Calculated properties

With r2SCAN+U, we obtain for NbCoLaCaO6 (Pc) an occupation n_5d per La atom of 1.2, a band center ε_5d − E_VBM of occupied La states of -3.38 eV, an occupation n_4f per La atom of 0.2, a band center ε_4f − E_VBM of occupied La states of -2.31 eV, an occupation n_3d per Co atom of 7.2 and a band center ε_3d − E_VBM of occupied Co states of -2.49 eV.

Calculations on MgTi3V5O16 (magnesium titanium vanadium oxide) (P1) with r2SCAN+U yield an occupation n_3d per Ti atom of 1.9, a band center ε_3d − E_VBM of occupied Ti states of -5.11 eV, an occupation n_3d per V atom of 3.0, a band center ε_3d − E_VBM of occupied V states of -3.30 eV, an occupation n_2p per O atom of 4.9 and a band center ε_2p − E_VBM of occupied O states of -4.37 eV.